Computed values

formula; symmetry; system; functional; remark; net magnetization [Bohr magnetons per atom]
BaVCoP2; I-4m2; at 1.5 GPa; GGA-PBEsol; -; 0.09
TaMoCo5Ni; P4/mmm; -; r²SCAN; -; 0.23
LiEuBi; P6_3/mmc; -; r²SCAN+SOC; -; 2.33
MnCoBi3; Cmmm; +5.4% shear strain between [001] and [010]; r²SCAN; -; 0.87
FePt2Ge; Fm-3m; -; DFT-LDA; -; 0.73
NpBr4 (neptunium tetrabromide); I4_1/amd; -; optB86b-vdW+U+SOC; -; 0.40
KMnCl3; Pm-3m; at 1 GPa; GGA-PBEsol; -; 0.00
corundum-type vanadium(III) oxide; R-3c; at 6 GPa; SCAN+rVV10; -; 0.80
UAl2; Fd-3m; +3% uniaxial strain along [001], other dimensions held; HSE; -; 1.08
PdF2-type nickel(II) fluoride; Pa-3; -; HSE; -; 0.67
CoV2Si2; P4/mbm; -; GGA-PBEsol; -; 0.22
MnAlSn; P4/nmm; spins up-up-down-down; HSE; -; 0.00
NbMoIr2Co4; Cmmm; -; GGA-PBEsol; -; 0.06
LaCoNb2O7Cl; P4/mmm; -; HSE; -; 0.25
Na2ScCrSe4; P2/m; spins up-up-down; DFT-LDA; -; 0.12
MnIr2Zn; Fm-3m; -; MS-PBEl; not the ground state; 0.78